Crystal	Symmetry	System	Theory	Remark	Result
HfO4Zr	#65	Re-on-Hf substitution, best-case growth conditions for incorporation, μ_Re = 0 eV and μ_Hf = -6.48 eV with the elemental standard states as zero	r2SCAN with HSE06 band edges	the host itself is unstable; the chemical potentials are unsure; not checked against measurements	formation energy with Fermi level at valence band top (charge -3) 14.73 eV; formation energy with Fermi level in mid gap 0.73 eV
rhombohedral Bi2Te3	-	interstitial K, under the most favourable growth conditions for the dopant, Δμ_K = -2.02 eV relative to the elemental phase	r2SCAN+rVV10 with HSE06 band edges + a hydrogenic model with r2SCAN's band mass	a lower state may be missing; not converged with the cell's size; not checked against measurements	formation energy with Fermi level at valence band top (charge 0) 1.58 eV
rhombohedral perovskite AlLaO3	-	B-on-La substitution, best-case growth conditions for incorporation, μ_B = -5.25 eV and μ_La = -8.14 eV with the elemental standard states as zero	r2SCAN with HSE06 band edges	a lower state may be missing; not checked against measurements	formation energy with Fermi level at valence band top (charge 0) 3.31 eV; formation energy with Fermi level in mid gap 3.31 eV
AlInP2	#115	Ge-on-Al substitution, best-case growth conditions for incorporation, μ_Ge = 0 eV and μ_Al = -1.45 eV with the elemental standard states as zero	r2SCAN with HSE06 band edges	not checked against measurements	formation energy with Fermi level at valence band top (charge +1) -0.83 eV; formation energy with Fermi level at valence band top (charge -1) 3.11 eV
ferroelectric LiNbO3	#161	Fe-on-Li substitution, best-case growth conditions for incorporation, μ_Fe = 0 eV and μ_Li = -2.33 eV with the elemental standard states as zero	r2SCAN with HSE06 band edges	an unsure finite-size correction; not checked against measurements	formation energy with Fermi level at valence band top (charge +7) -11.47 eV
diamond-cubic Ge	Fd-3m	Ce on Ge's site, with the pure elements as reservoirs	hybrid DFT (HSE06)	an unsure finite-size correction; not converged with the cell's size; a hybrid suits this metal reservoir poorly; not checked against measurements	formation energy with Fermi level at valence band top (charge +1) 0.80 eV; formation energy with Fermi level at valence band top (charge 0) 0.87 eV
YAl3N4	Cm	Be on Al's site, an ordered alloy, on the 2a site with 4 N neighbours at a mean 1.92 Å, in the growth that favours it most, with chemical potentials relative to the elements of -1.33 eV for Be and -2.23 eV for Al	r2SCAN with HSE06 band edges	the host itself is unstable; the chemical potentials are unsure; not checked against measurements	formation energy with Fermi level at valence band top (charge +3) -0.31 eV; formation energy with Fermi level at valence band top (charge +2) 0.01 eV; formation energy with Fermi level at valence band top (charge 0) 1.74 eV; formation energy with Fermi level at valence band top (charge -1) 2.98 eV; formation energy with Fermi level in mid gap 1.13 eV
alpha-N4Si3	#159	C-on-Si substitution, 6c Wyckoff site, 4-fold coordinated by nitrogen at 1.74 Å on average, optimal growth conditions for incorporation, carbon and silicon chemical potentials of 0 and -1.6 eV relative to the pure elements	r2SCAN with HSE06 band edges + a polaron self-interaction correction	not checked against measurements	formation energy with Fermi level at valence band top (charge +1) 3.52 eV
BiSbTe3	#10	Er-on-Sb substitution, ordered alloy, chemical potentials vs. elemental references: 0 eV (Er), 0 eV (Sb)	r2SCAN+rVV10 with HSE06 band edges	an unsure finite-size correction; the guest's 4f shell is frozen; not checked against measurements	formation energy with Fermi level at valence band top (charge 0) -3.51 eV; formation energy with Fermi level in mid gap -3.51 eV
γ-InSe	-	interstitial Ag, under the most favourable growth conditions for the dopant, Δμ_Ag = 0 eV relative to the elemental phase	r2SCAN+rVV10 with HSE06 band edges	a lower state may be missing; not checked against measurements	formation energy with Fermi level at valence band top (charge +1) 0.21 eV; formation energy with Fermi level at valence band top (charge -1) 2.98 eV; formation energy with Fermi level in mid gap 0.79 eV
Al2AsSb	#115	Cl-on-As substitution, chemically ordered alloy, growth conditions giving the lowest formation energy, Δμ(Cl) = -2.47 eV, Δμ(As) = -1.22 eV with respect to elemental Cl and As	r2SCAN+rVV10 with HSE06 band edges	the defect may not keep this charge in a larger cell; not checked against measurements	formation energy with Fermi level at valence band top (charge -1) 4.15 eV
CuAu-I AlAs2Ga	-	Sn-on-As substitution, chemically ordered alloy, growth conditions giving the lowest formation energy, Δμ(Sn) = 0 eV, Δμ(As) = -0.9 eV with respect to elemental Sn and As	r2SCAN with HSE06 band edges	the defect may not keep this charge in a larger cell; not checked against measurements	formation energy with Fermi level at valence band top (charge +3) 2.53 eV; formation energy with Fermi level at valence band top (charge +2) 2.02 eV
CN4Si2	#41	Ga-on-C substitution, Δμ_Ga = -1.3 eV, Δμ_C = 0 eV, relative to the elemental phases	r2SCAN with HSE06 band edges	the host itself is unstable; the chemical potentials are unsure; not converged with the cell's size; an unsure finite-size correction; not checked against measurements	formation energy with Fermi level at valence band top (charge -3) 16.18 eV
1T-HfS2	-	Br-on-S substitution, best-case growth conditions for incorporation, μ_Br = -1.53 eV and μ_S = -1.85 eV with the elemental standard states as zero	r2SCAN+rVV10 with HSE06 band edges + a hydrogenic model with r2SCAN's band mass	not checked against measurements	formation energy with Fermi level at valence band top (charge 0) 0.42 eV
Al4AsSb3	#215	interstitial N, atomically ordered alloy, growth limit most favourable to defect formation, nitrogen chemical potential of -2.87 eV measured from the element	r2SCAN+rVV10 with HSE06 band edges	a lower state may be missing; the defect may not keep this charge in a larger cell; not checked against measurements	formation energy with Fermi level at valence band top (charge +2) 4.48 eV
2H-MoTe2	-	Co-on-Mo substitution, best-case growth conditions for incorporation, μ_Co = 0 eV and μ_Mo = -0.3 eV with the elemental standard states as zero	r2SCAN+rVV10 with HSE06 band edges	not checked against measurements	formation energy with Fermi level at valence band top (charge +1) 1.49 eV; formation energy with Fermi level at valence band top (charge 0) 1.85 eV; formation energy with Fermi level at valence band top (charge -1) 2.66 eV; formation energy with Fermi level at valence band top (charge -2) 3.81 eV; formation energy with Fermi level in mid gap 1.85 eV